Ni₂SnO₅ in P3̄m1, no. 164
functional: r²SCAN+U+rVV10
remark: the magnetic order is undecided
max. atomic moment: 1.32 μ_B
magnetisation μ0M: 0.26 T
abs((N_↑ − N_↓)/(N_↑ + N_↓)) at EF: 100 %
energy of the lowest non-ferromagnetic order relative to the ferromagnetic state: 1 meV per magnetic atom

BaMgSn₂Se₆ in Pnma, no. 62, treated as non-magnetic
functional: r2SCAN meta-GGA
heat of formation: -1.01 eV atom⁻¹

YSc2Be3Al3Si3C9 in P63
functional: r2SCAN meta-GGA
heat of formation: -0.39 eV atom⁻¹

Cs2AgScF6 in Fm-3m
functional: AFQMC on the volume (against r²SCAN)
auxiliary-field quantum Monte Carlo correction to the volume: -1.6 %

Li₄CoFeS₄ in Pc, no. 7
functional: r2SCAN meta-GGA
max. atomic moment: 3.29 μ_B
magnetisation μ0M: 0.00 T
abs((N_↑ − N_↓)/(N_↑ + N_↓)) at EF: 0.00 %
energy of the lowest non-ferromagnetic order relative to the ferromagnetic state: -108 meV per magnetic atom

Y₂NiSiO₆ in Pna2₁, no. 33
functional: r²SCAN+U
crystallographic density Dx: 4.89 g/cm3
energy relative to the most stable decomposition products: 75 meV per atom

NiCu4P2 in Ibam
functional: r²SCAN+rVV10
volume per atom: 11.8 Å³/atom

Ni₃Pd₅Se₂ in P1, no. 1
functional: r2SCAN meta-GGA
remark: the magnetic order is undecided
magnetic moment: 0.05 μ_B/atom